Calculated properties

Calculations on PtGa intermetallic (Pm-3m, no. 221) with HSE06 yield a density of states within about 0.4 eV of the Fermi level of 0.313 states/eV per atom and a highest zone-centre vibration of the computed cell of 176.8 cm⁻¹.
With HSE12s, we obtain for Nb6Cr intermetallic (C2/m, no. 12) a volume of 17.0 Å³/atom.